Crystal; System; Theory; Remark; gas-phase electronic contribution to ΔG‡ at 25 °C [kJ/mol]; Implicit solvation term in ΔG‡ (25 °C) [kJ/mol]; Zero-point energy contribution to the Gibbs free energy of activation at 25 °C [kJ/mol]; Thermal enthalpy contribution to the Gibbs free energy of activation at 25 °C [kJ/mol]; ΔG‡ − ΔH‡ at 25 °C (entropic term, −TΔS‡) [kJ/mol]
the aqueous cleavage of the In-O bond of [In(OH)3-OSi(OH)3]⁻ (a cluster model of a silicate of In) by HCl; 3 further explicit waters, etchant at 1 mol/L, its parts already together, a path on which the metal first binds the new group; ωB97M-V/SMD//B3LYP-D4; "this method missed its lab check; the metal has fewer neighbors than in many solids, so may react far more easily than its film; the metal may hold too few waters; ωB97M-V's barriers on metals are below measured ones; forms with a further bridge, which can be much lower, were left out"; 36.3; 8.5; -10.6; -3.0; 4.8
oxidative attack of H2O2 on the Si–Si bond of Si(OH)F2–SiH3 (a cluster representing silicon) in water; 3 further explicit waters, etchant at 1 mol/L, multistep oxidation; ωB97M-V/SMD//B3LYP-D4; this method missed its lab check; 2.8; 8.8; 6.0; -4.7; 62.9
aqueous cleavage of the As-O bond of As(OH)2-OAs(OH)2 (a cluster model of the native oxide of a III-V compound of As) by HF with H3O⁺; 3 further explicit waters, etchant at 1 mol/L, its parts already together, direct path with no adduct; ωB97M-V/SMD//B3LYP-D4; this method missed its lab check; -53.2; 46.9; 4.4; 2.1; 51.1
cleavage of the Si–H bond in SiH(SiH3)2-H (Si cluster model) by aqueous HF2⁻; 2 further explicit waters, etchant at 1 mol/L, associative path; ωB97M-V/SMD//B3LYP-D4; this method missed its lab check; -24.5; 54.4; 0.3; 2.5; 43.9
Si–C bond-breaking reaction of Si(OH)3-CH2CH2SiH3 (a cluster modeling SiC or SiCO) with OH⁻ in water; 3 further explicit waters, etchant at 1 mol/L, associative path; ωB97M-V/SMD//B3LYP-D4; this method missed its lab check; 95.7; 40.2; 0.5; -5.8; 13.7
aqueous cleavage of the Ge-H bond of GeH(GeH3)2-H (a cluster model of germanium) by acid hydrolysis with H3O⁺; 3 further explicit waters, etchant at 1 mol/L, direct path with no adduct; ωB97M-V/SMD//B3LYP-D4; "this method missed its lab check; ωB97M-V's barriers for Ge and SiGe are far above those from measured etch rates"; 62.3; 24.8; 0.6; 0.1; 52.6
the aqueous cleavage of the Si-O bond of Si(OH)3-OSi(OH)F2 (a cluster model of SiO2) by acid hydrolysis with H3O⁺; 3 further explicit waters, etchant at 1 mol/L, associative path; ωB97M-V/SMD//B3LYP-D4; "this method missed its lab check; probably too high, as the hydronium must stay beside the bond"; 6.6; 11.7; 9.6; -2.8; 60.7
Hf–O bond cleavage by F⁻ in the hafnium silicate cluster model Hf(OH)3-OSi(OH)3 in aqueous solution; 3 further explicit waters, etchant at 1 mol/L, a path on which the metal first binds the new group; ωB97M-V/SMD//B3LYP-D4; "this method missed its lab check; the metal has fewer neighbors than in many solids, so may react far more easily than its film; the metal may hold too few waters; ωB97M-V's barriers on metals are below measured ones; forms with a further bridge, which can be much lower, were left out"; 39.2; 19.1; -5.0; -1.7; 2.4
aqueous-phase scission of the germanium–silicon bond in Ge(SiH3)3-SiH3 (a molecular model for SiGe) by the OH⁻ ion; 3 further explicit waters, etchant at 1 mol/L, direct path with no adduct; ωB97M-V/SMD//B3LYP-D4; "this method missed its lab check; ωB97M-V's barriers for Ge and SiGe are far above those from measured etch rates"; 18.0; 66.5; -4.6; -0.6; 54.4
rupture of the Si–N linkage of Si(NH2)3-N(SiH3)2, a molecular model of silicon nitride, by HF together with HCl in aqueous medium; 3 further explicit waters, etchant at 1 mol/L, its parts already together, associative path; ωB97M-V/SMD//B3LYP-D4; "this method missed its lab check; probably overstates the barrier, as another protonated group would leave first; ωB97M-V's Si-N barriers are far below those from measured etch rates"; 95.4; -7.3; -11.5; -4.0; 9.1
aqueous cleavage of the In-O bond of [In(OH)3-OSi(OH)3]⁻ (a cluster model of a silicate of In) by acid hydrolysis with H3O⁺; 3 further explicit waters, etchant at 1 mol/L, hydrolysis; ωB97M-V/SMD//B3LYP-D4; "this method missed its lab check; the metal has fewer neighbors than in many solids, so may react far more easily than its film; the metal may hold too few waters; ωB97M-V's barriers on metals are below measured ones; forms with a further bridge, which can be much lower, were left out"; 73.1; -35.4; -1.5; -3.3; 6.1
Si(NHSiH3)3-NH2 + H2O reaction in aqueous solution (Si–N cleavage, silicon nitride cluster model); 3 further explicit waters, in pure water, associative path; ωB97M-V/SMD//B3LYP-D4; "this method missed its lab check; ωB97M-V's Si-N barriers are far below those from measured etch rates"; 31.7; 0.6; 8.4; -3.1; 51.5
HCl-mediated Ga–O bond scission in the Ga2O3 model cluster Ga(OH)F(H2O)-OGa(OH)2(H2O) in water; 3 further explicit waters, etchant at 1 mol/L, its parts already together, a path on which the metal first binds the new group; ωB97M-V/SMD//B3LYP-D4; "this method missed its lab check; the metal has fewer neighbors than in many solids, so may react far more easily than its film; the metal may hold too few waters; ωB97M-V's barriers on metals are below measured ones; forms with a further bridge, which can be much lower, were left out"; 62.5; -31.1; 3.2; -5.1; 11.4
the aqueous cleavage of the Hf-O bond of Hf(OH)3-OHf(OH)3 (a cluster model of HfO2) by H2SO4; 3 further explicit waters, etchant at 1 mol/L, its parts already together, a path on which the metal first binds the new group; ωB97M-V/SMD//B3LYP-D4; "this method missed its lab check; the metal has fewer neighbors than in many solids, so may react far more easily than its film; the metal may hold too few waters; ωB97M-V's barriers on metals are below measured ones; forms with a further bridge, which can be much lower, were left out"; 101.8; -43.4; -1.2; -1.5; 2.7
the aqueous cleavage of the Si-O bond of Si(OSiH3)2(OH)-OSiH3 (a cluster model of SiO2) by HF2⁻; 3 further explicit waters, etchant at 1 mol/L, associative path; ωB97M-V/SMD//B3LYP-D4; this method missed its lab check; -105.0; 76.0; 12.4; -4.2; 65.4
Ge–H bond cleavage by F⁻ in the germanium cluster model GeH2(GeH3)–H in aqueous solution; 3 further explicit waters, etchant at 1 mol/L, direct path with no adduct; ωB97M-V/SMD//B3LYP-D4; "this method missed its lab check; ωB97M-V's barriers for Ge and SiGe are far above those from measured etch rates"; 75.5; 47.4; -0.6; -1.7; 55.2
aqueous-phase scission of the silicon–germanium bond in Si(SiH3)2(OH)-GeH3 (a molecular model for SiGe) by the OH⁻ ion; 3 further explicit waters, etchant at 1 mol/L, direct path with no adduct; ωB97M-V/SMD//B3LYP-D4; "this method missed its lab check; ωB97M-V's barriers for Ge and SiGe are far above those from measured etch rates"; 48.9; 6.1; -4.5; -3.5; 9.4
the aqueous oxidation of the Si-H bond of Si(SiH3)(SnH3)(OH)-H (a cluster model of SiGeSn) by H2O2; 3 further explicit waters, etchant at 1 mol/L, one-step oxidation; ωB97M-V/SMD//B3LYP-D4; "this method missed its lab check; B3LYP-D4 and ωB97M-V disagree, so the saddle may be misplaced; a lower path may exist; probably too high, as this functional overestimates saddles with a long O-O bond"; 67.5; 48.8; -5.7; 0.3; 51.2
H3O⁺-assisted hydrolysis of AlCl2(H2O)–AsH2 (a cluster mimicking AlAs) at the Al–As bond in water; 3 further explicit waters, etchant at 1 mol/L, hydrolysis; ωB97M-V/SMD//B3LYP-D4; "this method missed its lab check; the metal has fewer neighbors than in many solids, so may react far more easily than its film; the metal may hold too few waters; ωB97M-V's barriers on metals are below measured ones"; -29.9; 17.5; -0.8; -4.5; 63.0
hydrolytic cleavage of the Ge-Ge bond of Ge(OH)3-GeH3 in liquid water (cluster model for Ge); 3 further explicit waters, in pure water, associative path; ωB97M-V/SMD//B3LYP-D4; "this method missed its lab check; ωB97M-V's barriers for Ge and SiGe are far above those from measured etch rates"; 126.5; -5.3; -9.2; -4.2; 52.6
aqueous reaction of water with the GeO2 model cluster GeCl3-OGeH3 that breaks the Ge–O bond; 3 further explicit waters, in pure water, associative path; ωB97M-V/SMD//B3LYP-D4; "this method missed its lab check; the vibrations don't confirm a saddle"; -9.1; -7.7; 7.0; -1.0; 50.2
Si nitride Si-N bond cleavage by H3PO4 + H3O⁺ (Si(OH)3-NH2 cluster, water as solvent); 3 further explicit waters, etchant at 1 mol/L, its parts already together, associative path; ωB97M-V/SMD//B3LYP-D4; "this method missed its lab check; ωB97M-V's Si-N barriers are far below those from measured etch rates"; 28.8; 12.2; -14.4; 2.9; -6.2
OH⁻-mediated Ge–O cleavage of Ge(OH)3-OSi(OH)3, a cluster model of oxidized SiGe, in aqueous solution; 3 further explicit waters, etchant at 1 mol/L, associative path; ωB97M-V/SMD//B3LYP-D4; this method missed its lab check; 20.2; 12.1; -1.8; -2.1; 3.0
aqueous Si–N bond cleavage in SiF3-N(SiH3)2 (Si3N4 cluster model) by H2O with the assistance of H3PO4; 3 further explicit waters, etchant at 1 mol/L, associative path; ωB97M-V/SMD//B3LYP-D4; "this method missed its lab check; a lower path may exist; ωB97M-V's Si-N barriers are far below those from measured etch rates"; -42.8; 13.6; 3.9; -5.6; 70.9